SevenNet-0 (machine-learned potential) run on V3Ta2NbC6 (space group P4mm) finished: V/N = 10 Å³ per atom
PBEsol run on SrAlF6 (space group Fm-3m) finished: V/N = 18 Å³ per atom
TM run on GeIrRu (space group P-62m) finished: V/N = 14 Å³ per atom
PET-OMAD-S (machine-learned potential) run on Au3Hf2Pd (space group P4mm) finished: V/N = 18 Å³ per atom